Calculated properties

| Crystal | Theory | Remark | Result |
|---|---|---|---|
| a-Al2O3 covered by Bi3Zr | DFT-r2SCAN | a learned potential made the glass; this method failed a lab check: effective work function on HfO₂ | effective workfunction Φ_eff 4.170 eV |
| A15 Nb3Au(110)/rhombohedral ZnTiO3(10-14) interface | r2SCAN+rVV10 | this method failed a lab check: work of separation | work of separation W_sep 3.10 J/m2 |
| hexagonal BaAg5(11-21)/cubic La2Hf2O7(110) interface | r2SCAN+rVV10 | - | shortest interatomic distance across the interface 2.42 Å; potential step due to the interface dipole 0.71 eV |
| Ba on InP(001) | DFT-r2SCAN | - | specific interfacial energy -1.86 J/m2 |
| P21 HfZrO4(10-2) on P-6m2 WC(11-20) | r2SCAN+rVV10 | an idealized interface; this method failed its lab check | inverse areal capacitance of the interface with ions held fixed 1.4 m²/F; added EOT (electronic response only) 0.5 Å |
| amorphous-SiO2/mostly crystalline HfO2 interface with an oxide layer of Ge and B in a 75:25 ratio | r2SCAN with HSE06's opening | a learned potential made the glass | calculated slab band-gap energy 4.771 eV |
| cubic Ag2O(100) with an orthorhombic Na2PtO2(001) overlayer | r2SCAN+rVV10 with HSE06 band edges | - | valence band discontinuity ΔE_v (positive if higher in Na2PtO2) 0.09 eV; conduction band discontinuity ΔE_c (positive if higher in Na2PtO2) 2.25 eV |
| A15 Nb3Au(111)/trigonal Ge2Sb2Te5(0001) interface | r2SCAN+rVV10 | this method failed a lab check: work of separation | work of separation W_sep 2.72 J/m2 |
| Sr-ended SrVO3(001)–Pb(111) interface | r2SCAN+rVV10 | - | work of separation W_sep 0.62 J/m2; adhesion energy W_ad (capped at twice the metal's surface energy) 0.62 J/m2; equilibrium contact angle 71 degrees |
| rhombohedral MoS2(0001)/cubic BP(111)B interface | r2SCAN+rVV10 | - | work of separation W_sep 0.53 J/m2; shortest interatomic distance across the interface 1.97 Å; potential step due to the interface dipole -0.40 eV |
| 1L-MoSTe/1L-WS2 | r2SCAN+rVV10 with HSE06 band edges | - | conduction band discontinuity ΔE_c (positive if higher in MoSTe) 0.485 eV |
| VIr3 on GaAs(110) | r2SCAN with HSE06 band edges | this method failed its lab check | barrier height Φ_Bn 0.37 eV; barrier height Φ_Bp 0.85 eV |
| tetragonal PtS(100) with a cubic RbCl(100) overlayer | r2SCAN+rVV10 with HSE06 band edges | - | valence band discontinuity ΔE_v (positive if higher in RbCl) -2.93 eV; conduction band discontinuity ΔE_c (positive if higher in RbCl) 1.79 eV |
| Sb on top of Ga2AsP(001) | r2SCAN with HSE06 band edges | this method failed a lab check: a barrier's change between two contacts on one III–V crystal; this method failed a lab check: a barrier's change between two nitrides or other such compounds on Si or Ge | barrier height Φ_Bn 1.21 eV; barrier height Φ_Bp 0.59 eV |
| F-43m CdTe(111)B on P212121 BaSiO3(001) | r2SCAN+rVV10 | - | work of separation W_sep 0.57 J/m2; shortest interatomic distance across the interface 2.13 Å; potential step due to the interface dipole 1.37 eV |
| trigonal HfS2(0001) with a tetragonal AgAlS2(110) overlayer | r2SCAN+rVV10 with HSE06 band edges | - | valence band discontinuity ΔE_v (positive if higher in AgAlS2) -0.07 eV; conduction band discontinuity ΔE_c (positive if higher in AgAlS2) 1.27 eV |